Relaxed structures from a DFT study of Cr on Si's site at the 90° Shockley partial in Si (Fd-3m)

They can include metastable forms and reference structures, such as a clean host or a free molecule. Learned potentials proposed many of the starting structures, and made any amorphous part.

The defect in the dipole's cell (CrSi575, net moment 2 μB), relaxed in r2SCAN:
576
Lattice="18.8602 -18.9094 0.0129 21.0645 18.9094 -0.0214 0 0 15.3992" pbc="T T T"
Si 21.824 -15.35 0.014
Si 21.736 -12.993 0.013
Si 17.283 -12.21 0.01
Si 23.921 -12.164 0.015
Si 10.546 -9.874 0.01
Si 17.259 -9.844 0.011
Si 23.899 -9.822 0.015
Si 19.485 -9.057 0.014
Si 19.518 -6.697 0.019
Si 26.131 -6.705 0.017
Si 8.261 -5.883 0.006
Si 15.072 -5.899 0.008
Si 21.746 -5.907 0.02
Si 28.341 -5.94 0.038
Si 15.173 -3.532 0.009
Si 21.853 -3.549 0.025
Si 3.678 -2.757 0.012
Si 17.449 -2.758 0.014
Si 24.087 -2.759 0.025
Si 17.749 -0.408 0.022
Si 24.338 -0.406 0.03
Si 1.075 0.395 0.011
Si 19.991 0.397 0.011
Si 20.264 2.747 0.017
Si 26.99 2.735 0.017
Si 7.339 2.79 0.001
Si 13.747 2.894 0.022
Si 29.325 3.397 0.019
Si 22.512 3.544 0.02
Si 15.957 3.603 0.014
Si 29.356 5.805 0.01
Si 16.018 5.938 0.013
Si 22.619 5.903 0.012
Si 31.6 6.63 -0.012
Si 18.228 6.71 0.008
Si 24.863 6.681 0.015
Si 24.893 9.047 0.004
Si 11.644 9.063 -0.006
Si 18.249 9.056 0.003
Si 13.849 9.828 0.019
Si 20.457 9.849 -0.002
Si 27.13 9.828 0.01
Si 13.825 12.162 0.04
Si 20.421 12.205 -0.011
Si 27.104 12.204 -0.004
Si 22.63 12.995 -0.011
Si 22.534 15.354 -0.019
Si 28.4 -3.598 0.06
Si 30.605 -2.865 0.133
Si 3.343 -0.398 0.071
Si 7.629 0.427 0.07
Si 26.58 0.407 0.062
Si 13.355 0.611 0.27
Si 31.073 -0.601 0.572
Si 11.139 0.615 1.258
Si 33.284 -0.598 1.608
Si 11.723 -3.425 1.807
Si 10.58 2.866 1.763
Si 16.311 -16.151 1.919
Si 18.514 -15.349 1.931
Si 18.417 -12.993 1.932
Si 25.023 -12.961 1.925
Si 13.891 -12.261 1.928
Si 20.626 -12.202 1.935
Si 13.891 -9.867 1.925
Si 20.596 -9.845 1.936
Si 27.188 -9.823 1.915
Si 16.131 -9.066 1.938
Si 29.406 -9.099 1.933
Si 9.432 -9.043 1.936
Si 22.804 -9.046 1.941
Si 29.405 -6.781 1.944
Si 16.167 -6.69 1.944
Si 22.834 -6.696 1.944
Si 9.437 -6.638 1.926
Si 18.414 -5.911 1.945
Si 25.049 -5.915 1.94
Si 11.689 -5.825 1.868
Si 4.833 -3.534 1.941
Si 33.741 -2.882 1.902
Si 20.771 -2.755 1.95
Si 14.063 -2.701 1.914
Si 23.258 0.404 1.947
Si 37.678 0.396 1.863
Si 23.606 2.75 1.948
Si 4.073 2.76 1.929
Si 16.972 2.753 1.944
Si 32.722 3.376 1.909
Si 19.198 3.544 1.945
Si 6.225 3.606 1.905
Si 12.714 3.729 1.927
Si 32.715 5.792 1.908
Si 19.3 5.9 1.935
Si 25.98 5.888 1.943
Si 12.736 6.036 1.935
Si 14.952 6.737 1.936
Si 21.524 6.697 1.936
Si 8.342 6.765 1.867
Si 28.268 9.026 1.932
Si 14.955 9.065 1.939
Si 21.557 9.057 1.927
Si 17.154 9.847 1.926
Si 23.781 9.847 1.927
Si 17.117 12.191 1.915
Si 23.755 12.212 1.919
Si 19.307 12.99 1.912
Si 25.979 13.009 1.921
Si 19.207 15.342 1.894
Si 21.392 16.144 1.901
Si 21.059 18.501 1.896
Si 31.599 -6.019 2.01
Si 25.139 -3.563 1.951
Si 18.52 -3.547 1.952
Si 27.351 -2.79 1.976
Si 7.058 -2.706 1.953
Si 14.538 -0.373 2.017
Si 21.012 -0.4 1.959
Si 27.578 -0.431 1.978
Si 4.474 0.413 1.992
Si 16.759 0.398 1.974
Si 30.372 2.634 2.014
Si 25.893 3.52 1.959
Si 28.251 6.624 1.951
Si 31.58 -3.698 2.06
Si 6.789 -0.339 2.104
Si 29.793 0.325 2.285
Si 11.24 -0.342 3.468
Si 34.255 0.336 3.611
Si 36.563 -0.416 3.748
Si 9.468 3.682 3.698
Si 15.063 -13.013 3.848
Si 26.089 -9.073 3.846
Si 12.777 -9.033 3.843
Si 12.794 -6.632 3.824
Si 10.663 -2.649 3.755
Si 1.086 0.402 3.822
Si 33.985 2.7 3.802
Si 13.688 2.783 3.835
Si 36.207 3.53 3.818
Si 9.45 6.006 3.768
Si 31.608 6.633 3.843
Si 18.239 9.037 3.848
Si 27.151 9.861 3.849
Si 20.413 12.195 3.839
Si 27.147 12.254 3.841
Si 16.021 12.959 3.848
Si 22.62 12.987 3.84
Si 22.517 15.344 3.827
Si 18.108 16.147 3.818
Si 19.64 -16.148 3.856
Si 21.827 -15.345 3.864
Si 21.731 -12.994 3.861
Si 17.286 -12.216 3.855
Si 23.924 -12.197 3.859
Si 10.548 -9.871 3.857
Si 17.263 -9.851 3.858
Si 23.89 -9.854 3.861
Si 19.488 -9.063 3.861
Si 19.523 -6.703 3.864
Si 26.095 -6.746 3.862
Si 28.309 -6.043 3.864
Si 15.057 -5.871 3.867
Si 21.747 -5.907 3.868
Si 8.324 -5.803 3.86
Si 28.333 -3.736 3.876
Si 21.852 -3.552 3.871
Si 34.816 -3.606 3.85
Si 15.132 -3.494 3.877
Si 8.312 -3.387 3.851
Si 3.653 -2.765 3.855
Si 24.077 -2.76 3.872
Si 17.426 -2.745 3.88
Si 3.323 -0.406 3.857
Si 17.719 -0.394 3.947
Si 24.294 -0.405 3.874
Si 13.438 0.425 3.91
Si 19.984 0.399 3.917
Si 26.51 0.376 3.867
Si 20.27 2.75 3.875
Si 26.985 2.705 3.901
Si 7.293 2.892 3.856
Si 22.518 3.547 3.873
Si 15.906 3.55 3.864
Si 29.356 5.823 3.907
Si 15.996 5.901 3.86
Si 22.627 5.91 3.863
Si 18.21 6.686 3.858
Si 24.872 6.694 3.864
Si 11.643 6.771 3.857
Si 11.641 9.089 3.864
Si 24.909 9.068 3.853
Si 13.861 9.809 3.873
Si 20.446 9.838 3.851
Si 13.848 12.129 3.896
Si 30.471 -2.883 3.994
Si 29.323 3.424 3.963
Si 7.702 0.601 4.121
Si 29.916 -0.632 4.486
Si 9.906 0.606 5.125
Si 27.734 -0.618 5.58
Si 10.444 2.85 5.631
Si 11.713 -3.434 5.741
Si 33.446 -0.426 5.65
Si 37.692 0.395 5.675
Si 8.356 6.746 5.719
Si 19.218 15.346 5.745
Si 21.097 18.51 5.725
Si 16.298 -16.155 5.768
Si 18.505 -15.358 5.781
Si 18.412 -12.999 5.784
Si 25.021 -12.946 5.798
Si 13.943 -12.205 5.774
Si 20.621 -12.209 5.787
Si 20.589 -9.853 5.789
Si 13.918 -9.83 5.766
Si 27.196 -9.831 5.766
Si 22.797 -9.061 5.786
Si 29.401 -9.067 5.799
Si 9.431 -9.045 5.783
Si 16.153 -9.048 5.781
Si 16.185 -6.68 5.782
Si 22.821 -6.715 5.793
Si 29.402 -6.745 5.809
Si 9.436 -6.644 5.782
Si 31.61 -6.012 5.826
Si 18.43 -5.906 5.789
Si 25.032 -5.945 5.788
Si 11.684 -5.831 5.763
Si 25.098 -3.609 5.796
Si 4.817 -3.549 5.773
Si 18.539 -3.547 5.793
Si 27.308 -2.898 5.785
Si 20.79 -2.751 5.799
Si 33.71 -2.792 5.756
Si 7.027 -2.708 5.767
Si 14.023 -2.695 5.825
Si 21.081 -0.402 5.826
Si 4.308 0.406 5.812
Si 23.326 0.403 5.826
Si 16.956 2.749 5.796
Si 4.074 2.771 5.778
Si 23.608 2.754 5.804
Si 19.19 3.54 5.795
Si 25.881 3.526 5.808
Si 32.864 3.51 5.763
Si 6.232 3.628 5.8
Si 12.658 3.584 5.761
Si 12.702 5.93 5.77
Si 19.296 5.899 5.786
Si 25.976 5.895 5.795
Si 32.787 5.884 5.762
Si 14.918 6.687 5.785
Si 21.523 6.691 5.787
Si 28.231 6.67 5.802
Si 14.942 9.024 5.792
Si 21.555 9.052 5.777
Si 28.259 9.055 5.781
Si 17.146 9.815 5.772
Si 23.779 9.84 5.777
Si 17.124 12.158 5.759
Si 23.749 12.204 5.765
Si 19.307 12.988 5.761
Si 25.971 12.995 5.764
Si 21.405 16.148 5.753
Si 31.589 -3.691 5.86
Si 6.52 -0.374 5.879
Si 16.595 0.407 5.87
Si 30.642 2.684 5.861
Si 14.271 -0.334 5.96
Si 31.268 0.377 6.075
Si 9.812 -0.373 7.311
Si 10.409 -2.681 7.597
Si 36.728 -0.41 7.637
Si 26.847 0.334 7.616
Si 34.523 0.376 7.556
Si 9.463 3.675 7.591
Si 9.441 5.998 7.646
Si 19.635 -16.15 7.71
Si 21.824 -15.349 7.715
Si 15.074 -12.994 7.705
Si 21.736 -12.992 7.713
Si 17.295 -12.201 7.712
Si 23.922 -12.163 7.715
Si 10.553 -9.859 7.71
Si 17.266 -9.836 7.712
Si 23.9 -9.821 7.714
Si 19.492 -9.051 7.715
Si 12.79 -9.049 7.694
Si 26.108 -9.041 7.692
Si 12.819 -6.664 7.674
Si 19.527 -6.69 7.719
Si 26.133 -6.701 7.71
Si 8.26 -5.882 7.706
Si 15.076 -5.894 7.709
Si 21.756 -5.901 7.72
Si 28.346 -5.937 7.733
Si 28.4 -3.594 7.735
Si 34.82 -3.634 7.653
Si 8.185 -3.509 7.695
Si 15.176 -3.528 7.712
Si 21.867 -3.541 7.726
Si 3.678 -2.756 7.713
Si 17.453 -2.755 7.719
Si 24.105 -2.752 7.722
Si 17.759 -0.407 7.736
Si 24.504 -0.413 7.693
Si 1.07 0.396 7.718
Si 20.007 0.396 7.733
Si 20.268 2.748 7.723
Si 27.05 2.7 7.694
Si 34.021 2.71 7.69
Si 7.337 2.791 7.701
Si 13.744 2.894 7.723
Si 29.352 3.448 7.725
Si 22.518 3.541 7.728
Si 15.953 3.604 7.716
Si 36.228 3.55 7.688
Si 29.369 5.841 7.708
Si 16.016 5.939 7.714
Si 22.621 5.902 7.716
Si 11.644 6.745 7.69
Si 18.226 6.712 7.709
Si 24.865 6.68 7.718
Si 31.616 6.651 7.687
Si 24.894 9.048 7.706
Si 11.642 9.069 7.7
Si 18.248 9.058 7.704
Si 13.855 9.811 7.715
Si 27.129 9.832 7.709
Si 20.455 9.852 7.699
Si 13.839 12.139 7.733
Si 20.421 12.208 7.69
Si 27.103 12.207 7.696
Si 16.026 12.939 7.674
Si 22.629 12.999 7.691
Si 22.534 15.357 7.684
Si 18.113 16.135 7.667
Si 30.616 -2.874 7.817
Si 3.34 -0.397 7.774
Si 7.625 0.427 7.768
Si 13.349 0.612 7.971
Si 31.173 -0.623 8.217
Si 11.134 0.615 8.959
Si 33.344 -0.616 9.304
Si 11.723 -3.424 9.507
Si 10.577 2.867 9.463
Si 16.316 -16.149 9.63
Si 18.518 -15.347 9.636
Si 18.42 -12.99 9.635
Si 25.024 -12.958 9.626
Si 13.903 -12.249 9.629
Si 20.628 -12.199 9.637
Si 13.898 -9.858 9.626
Si 20.6 -9.843 9.637
Si 27.189 -9.817 9.615
Si 16.138 -9.06 9.639
Si 29.402 -9.082 9.639
Si 9.434 -9.039 9.638
Si 22.809 -9.043 9.641
Si 16.174 -6.684 9.645
Si 22.843 -6.692 9.644
Si 9.437 -6.635 9.627
Si 18.423 -5.906 9.646
Si 25.061 -5.913 9.639
Si 11.69 -5.823 9.568
Si 25.156 -3.563 9.645
Si 4.832 -3.533 9.643
Si 33.762 -2.903 9.592
Si 14.061 -2.701 9.614
Si 23.393 0.386 9.626
Si 37.689 0.399 9.602
Si 23.639 2.741 9.641
Si 4.073 2.761 9.63
Si 16.97 2.755 9.645
Si 32.751 3.404 9.609
Si 19.196 3.548 9.645
Si 25.928 3.493 9.637
Si 6.225 3.608 9.605
Si 12.711 3.73 9.627
Si 32.729 5.813 9.609
Si 19.299 5.903 9.635
Si 25.996 5.871 9.631
Si 12.735 6.037 9.636
Si 14.95 6.738 9.639
Si 21.523 6.699 9.636
Si 8.342 6.769 9.568
Si 28.269 9.034 9.631
Si 14.955 9.065 9.644
Si 21.556 9.059 9.627
Si 17.153 9.848 9.627
Si 23.781 9.849 9.627
Si 17.117 12.19 9.618
Si 23.755 12.214 9.619
Si 19.308 12.99 9.615
Si 25.979 13.01 9.622
Si 19.208 15.341 9.601
Si 21.393 16.145 9.606
Si 21.067 18.503 9.616
Si 29.401 -6.758 9.655
Si 31.61 -6.04 9.691
Si 31.604 -3.728 9.732
Si 18.533 -3.542 9.654
Si 27.38 -2.807 9.675
Si 7.057 -2.705 9.653
Si 20.79 -2.749 9.651
Si 27.731 -0.463 9.673
Si 14.533 -0.373 9.717
Si 21.095 -0.401 9.654
Si 4.473 0.414 9.694
Si 16.752 0.401 9.674
Si 30.416 2.676 9.699
Si 28.256 6.635 9.651
Si 6.788 -0.339 9.804
Si 30.027 0.345 9.936
Si 11.236 -0.342 11.166
Si 34.195 0.31 11.358
Si 9.467 3.683 11.398
Si 26.101 -9.053 11.548
Si 12.778 -9.031 11.543
Si 12.796 -6.631 11.524
Si 10.661 -2.649 11.455
Si 36.528 -0.422 11.467
Si 1.093 0.404 11.535
Si 33.969 2.684 11.514
Si 13.686 2.783 11.533
Si 36.194 3.522 11.523
Si 9.45 6.008 11.468
Si 31.61 6.636 11.544
Si 18.237 9.039 11.55
Si 24.912 9.062 11.546
Si 20.412 12.196 11.541
Si 27.147 12.253 11.542
Si 22.619 12.987 11.541
Si 22.516 15.343 11.531
Si 18.101 16.146 11.521
Si 19.644 -16.145 11.561
Si 21.83 -15.34 11.566
Si 15.057 -13.02 11.551
Si 21.736 -12.988 11.562
Si 17.282 -12.218 11.558
Si 23.929 -12.188 11.56
Si 10.551 -9.87 11.558
Si 17.262 -9.852 11.559
Si 23.9 -9.841 11.562
Si 19.489 -9.062 11.562
Si 19.529 -6.701 11.565
Si 26.116 -6.718 11.566
Si 28.327 -5.983 11.584
Si 15.058 -5.87 11.567
Si 21.757 -5.904 11.568
Si 8.324 -5.803 11.56
Si 28.42 -3.652 11.589
Si 34.811 -3.612 11.558
Si 15.133 -3.493 11.575
Si 21.869 -3.548 11.572
Si 8.311 -3.388 11.551
Si 3.652 -2.766 11.558
Si 24.108 -2.766 11.574
Si 30.586 -2.784 11.619
Si 17.429 -2.743 11.576
Si 3.327 -0.406 11.563
Si 17.731 -0.394 11.632
Si 24.409 -0.422 11.587
Si 13.433 0.425 11.608
Si 20.005 0.397 11.588
Si 26.682 0.376 11.601
Si 20.277 2.749 11.566
Si 27.023 2.722 11.595
Si 7.294 2.892 11.556
Si 22.528 3.542 11.558
Si 15.904 3.553 11.564
Si 29.362 5.827 11.6
Si 15.994 5.905 11.563
Si 22.631 5.906 11.555
Si 18.209 6.689 11.558
Si 24.878 6.686 11.551
Si 11.642 6.773 11.557
Si 11.639 9.093 11.564
Si 13.857 9.815 11.576
Si 20.445 9.839 11.551
Si 27.152 9.86 11.551
Si 13.841 12.137 11.6
Si 16.018 12.956 11.55
Si 29.345 3.433 11.659
Si 7.703 0.602 11.821
Cr 29.259 -0.769 11.933
Si 9.907 0.607 12.825
Si 33.223 -0.461 13.345
Si 10.445 2.851 13.33
Si 11.713 -3.435 13.44
Si 37.673 0.389 13.38
Si 8.356 6.747 13.418
Si 19.209 15.345 13.45
Si 21.085 18.508 13.428
Si 16.289 -16.16 13.471
Si 18.499 -15.36 13.482
Si 18.41 -13 13.485
Si 25.023 -12.945 13.498
Si 13.918 -12.23 13.475
Si 20.62 -12.208 13.488
Si 20.59 -9.852 13.489
Si 13.906 -9.848 13.466
Si 27.196 -9.829 13.467
Si 16.144 -9.058 13.481
Si 22.8 -9.056 13.487
Si 29.399 -9.064 13.498
Si 9.431 -9.048 13.484
Si 16.18 -6.688 13.48
Si 22.827 -6.708 13.495
Si 29.401 -6.742 13.514
Si 9.435 -6.647 13.482
Si 31.597 -5.988 13.526
Si 18.427 -5.91 13.487
Si 25.041 -5.934 13.495
Si 11.683 -5.833 13.462
Si 31.567 -3.663 13.543
Si 4.818 -3.551 13.473
Si 18.538 -3.551 13.489
Si 25.126 -3.596 13.504
Si 20.791 -2.753 13.493
Si 27.343 -2.841 13.515
Si 33.696 -2.794 13.459
Si 7.027 -2.709 13.467
Si 14.022 -2.696 13.523
Si 21.079 -0.403 13.499
Si 4.316 0.407 13.514
Si 23.324 0.405 13.49
Si 30.58 2.564 13.545
Si 16.958 2.748 13.491
Si 4.077 2.772 13.478
Si 23.606 2.756 13.493
Si 19.193 3.539 13.486
Si 25.877 3.532 13.494
Si 32.804 3.452 13.465
Si 6.234 3.629 13.5
Si 12.659 3.583 13.459
Si 32.758 5.84 13.463
Si 12.704 5.928 13.467
Si 19.297 5.898 13.482
Si 25.975 5.898 13.486
Si 14.917 6.694 13.487
Si 21.525 6.689 13.48
Si 28.233 6.66 13.501
Si 14.938 9.033 13.497
Si 21.556 9.05 13.473
Si 28.26 9.047 13.482
Si 17.144 9.817 13.475
Si 23.781 9.836 13.472
Si 17.118 12.16 13.464
Si 23.75 12.2 13.463
Si 19.303 12.988 13.463
Si 25.972 12.994 13.465
Si 21.397 16.146 13.455
Si 27.61 -0.521 13.624
Si 6.525 -0.374 13.58
Si 16.596 0.406 13.555
Si 14.271 -0.335 13.653
Si 30.886 0.16 13.665
Si 9.815 -0.373 15.011
Si 34.417 0.345 15.207
Si 10.411 -2.681 15.297
Si 36.656 -0.415 15.314
Si 9.465 3.675 15.29
Si 9.442 5.998 15.345
Si 19.636 -16.151 15.407
Si 15.06 -13.008 15.403
Si 12.782 -9.059 15.393
Si 26.107 -9.043 15.393
Si 12.815 -6.671 15.373
Si 34.8 -3.629 15.362
Si 8.186 -3.51 15.395
Si 33.989 2.686 15.382
Si 36.202 3.536 15.384
Si 11.646 6.741 15.386
Si 16.018 12.945 15.378
Si 18.094 16.137 15.368
